Simulation summary

According to SevenNet-0 (machine-learned potential), a (1 1 0)-oriented surface of chalcopyrite silver indium telluride (9.1 Å film) has a surface energy γ of 0.21 J/m^2. According to r²SCAN+rVV10, a (0 1 0)-oriented surface of InGaAlP3 (space group Imm2) (4.0 Å film) (remark: doubtful: it includes the strain energy of another functional's geometry) has a surface energy γ of 0.81 J/m^2. According to PBEsol, a (0 1 0)-oriented surface of chromium difluoride (CrF2) (space group P2_1/c) (4.6 Å film) has a surface energy γ of 0.85 J/m^2. At the LDA level, a (10-10)-oriented surface of α-nickel monosulfide (space group P6_3/mmc) (5.9 Å film) (remark: doubtful: it includes the strain energy of another functional's geometry) shows a surface energy γ of 0.79 J/m^2.